DFT results

[r2SCAN+rVV10] Hf₂TeS₆ (space group No. 12), self-trapped electron polaron (remark: no self-trapped carrier was found): trapping energy = 0.00 eV